Computed values

## Ge(111), each top Ge atom capped by one H, after adsorption of 4.8 H nm⁻², 1.25 nm² supercell
r²SCAN+rVV10 results
remark: a rebuilt layer, which a real surface needn't reach; from a provisional projection
mean ICOHP of the intact back bonds to Ge before the modification (surface Ge bonded to 1 H of the added atoms): -5.27 eV
mean ICOHP of the intact back bonds to Ge after the modification (surface Ge bonded to 1 H of the added atoms): -5.34 eV

## clean (110) surface of rutile-phase GeO2 following HCl adsorption to a coverage of 3.7 molecules/nm², 1.07 nm² supercell
r²SCAN+rVV10 results
remark: from a provisional projection; sensitive to the slab's thickness
mean ICOHP of the intact back bonds to Ge before the modification (surface O bonded to 1 H of the added atoms): -7.64 eV
mean ICOHP of the intact back bonds to Ge after the modification (surface O bonded to 1 H of the added atoms): -5.26 eV